Calculated properties

We ran r²SCAN on TaNb<sub>6</sub> intermetallic (space group I4/mmm) and found that its cell length a is 3.303 Å and its unit-cell parameter c is 23.13 Å.
We ran PBEsol on yttrium at the hafnium position (Y<sub>Hf</sub>) (6-fold site) in Ca<sub>4</sub>Hf<sub>4</sub>O<sub>11</sub> (calcium hafnium oxide) (space group Pm) (1 out of 8) and found that its net magnetic moment of the simulation cell (spin only) is 1 μB and its maximum site-projected spin moment is 0.032 μB.
We ran TM on the (100) surface of MgIrZn2 (space group I-4m2) (5.6 Å film) (remark: doubtful) and found that its N(E) within ~0.2 eV of E<sub>F</sub> is 0.414 states/eV per atom.
When a neutral vacant aluminum site (Va<sub>Al</sub>) in HAlSO<sub>5</sub> (space group C2/c) (periodic cell with 32 atoms) is calculated with PBEsol+SOC, the net magnetic moment of the simulation cell (spin only) is 2.999 μB, the maximum site-projected spin moment is 0.557 μB and the maximum magnitude of the site-projected orbital moment is 0.002 μB.
When the MgZn<sub>2</sub>S<sub>2</sub>Se(100) surface (space group Imm2) (11.7 Å thick film) is calculated with HSE06, the computed VBM–CBM gap is 3.36 eV.
We ran optPBE-vdW on Zr5Sb3As (space group P63/mcm) and found that its N(E) within ~0.4 eV of E<sub>F</sub> is 0.576 states/eV per atom.
We ran PET-MAD-S 1.6 (machine-learned potential) on arsenic at the boron position (As<sub>B</sub>) in w-BN (1 out of 36) and found that its substitutional energy is 7.40 eV.
We ran r²SCAN+rVV10 on Ni2ZnPb4 (space group C2/m) and found that its N(E) within ~0.4 eV of E<sub>F</sub> is 0.448 states/eV per atom.
When Hf<sub>2</sub>TiNi<sub>4</sub>Ge<sub>4</sub> (hafnium titanium nickel germanide) (space group Immm) is calculated with HSEsol, the N(E) within ~0.4 eV of E<sub>F</sub> is 0.266 states/eV per atom.
We ran HSE06 on the vacancy-ordered double perovskite Rb<sub>2</sub>PdBr<sub>6</sub>(110) surface (space group Fm-3m) (7.3 Å thick film) and found that its surface formation energy is 0.08 J/m2.
We ran r²SCAN on Ni<sub>10</sub>SiGe (space group P-1) (remark: doubtful: it includes the strain energy of another functional's geometry) and found that its alloy formation enthalpy from the C2/m parent compounds Ni<sub>5</sub>Si and Ni<sub>5</sub>Ge is 1.113 meV atom⁻¹.
We ran mBEEF on SrPt<sub>2</sub>CuSi<sub>2</sub> (strontium platinum copper silicide) (space group P-3m1) (remark: doubtful: it includes the strain energy of another functional's geometry) and found that its E<sub>f</sub> is -0.78 eV/atom.
When platinum at the tellurium position (Pt<sub>Te</sub>) in hexagonal GaTe (space group P6<sub>3</sub>/mmc) (1 out of 16) is calculated with rVV10, the N(E) within ~0.4 eV of E<sub>F</sub> is 0.083 states/eV per atom.
When a neutral gallium self-interstitial (Ga<sub>i</sub>) in In<sub>2</sub>Ga<sub>2</sub>S<sub>3</sub>Se<sub>3</sub> (space group Cm) (periodic cell with 30 atoms) is calculated with r²SCAN+D3(BJ), the maximum atomic displacement in the host lattice is 0.335 Å.
We ran HSE06 on Li2UF8 (space group I4/mmm) and found that its computed VBM–CBM gap is 4.74 eV.
When the (110) surface plane of WCo<sub>2</sub>Al intermetallic (space group P4/mmm) (9.6 Å thick film) is calculated with r²SCAN, the computed VBM–CBM gap is 0.00 eV.
When monoclinic AlNbO<sub>4</sub> is calculated with DD-RSH-CAM, the computed largest spacing between adjacent energy levels near the Fermi level is 6.681 eV and the computed electronic gap between occupied and empty levels is 6.681 eV.
When the La<sub>2</sub>Sc<sub>2</sub>Sb<sub>2</sub>P(100) surface (space group I4/mmm) (7.2 Å thick film) is calculated with PBEsol, the surface formation energy is 0.89 J/m2.
We ran HSE06 on the (100) surface plane of Sc<sub>4</sub>FeCo<sub>3</sub> intermetallic (space group I4/mmm) (10.8 Å thick film) and found that its magnetic moment is 0.34 μ_B/atom.
We ran r²SCAN on the (10-10) surface plane of Sc<sub>3</sub>FeGa<sub>3</sub>Sn<sub>2</sub> intermetallic (space group P-62m) (6.0 Å thick film) and found that its nearest-neighbor distance averaged over all atoms is 2.600 Å, its height difference between the highest and lowest nuclei in the film is 4.588 Å and its shortest interatomic distance is 2.421 Å.
We ran HSE06 on the (100) surface plane of LaCoSb<sub>2</sub> (lanthanum cobalt antimonide) (space group P4/nmm) (6.5 Å thick film) (remark: doubtful) and found that its N(E) within ~0.2 eV of E<sub>F</sub> is 0.228 states/eV per atom and its spin polarisation in the vicinity of the Fermi level is -6.75 %.
When arsenic at the tellurium position (As<sub>Te</sub>) in Ag<sub>2</sub>ZnSnS<sub>3</sub>Te (space group P1) (1 out of 4) is calculated with r²SCAN0, the net magnetic moment of the simulation cell (spin only) is 1 μB and the maximum site-projected spin moment is 0.382 μB.
When half-Heusler HfIrAs is calculated with PET-OMat-S+D3(BJ) (machine-learned potential), the Hill shear modulus is 51.91 GPa, the Young's modulus (Voigt–Reuss–Hill average) is 139.9 GPa, the stiffness matrix element C11 is 205.7 GPa, the stiffness matrix element C12 is 127.6 GPa, the stiffness matrix element C44 is 62.79 GPa and the Poisson's ratio (Voigt–Reuss–Hill average) is 0.348.
We ran HSE06 on a neutral vacant rhodium site (Va<sub>Rh</sub>) in Zr<sub>2</sub>RhPt<sub>3</sub>Si<sub>4</sub> (zirconium rhodium platinum silicide) (space group P-4m2) (periodic cell with 40 atoms) and found that its N(E) within ~0.4 eV of E<sub>F</sub> is 0.218 states/eV per atom.